Simulation summary

| Compound | Symmetry | System | Method | Density of states within about 0.2 eV of the Fermi level [states/eV per atom] |
|---|---|---|---|---|
| orthorhombic Au2InSb | Pmmn, No. 59 | (100) surface plane, 6.5 Å thick | PBEsol | 0.342 |
| tetragonal In3PtSc4 | P4/mmm, No. 123 | (110) surface plane, 11.4 Å thick | AM05 | 0.755 |
| hexagonal RuV3Zr2 | P63/mmc, No. 194 | (10-10) surface plane, 9.0 Å thick | r²SCAN | 1.184 |
| orthorhombic InPt5 | Cmmm, No. 65 | - | r²SCAN-L | 0.925 |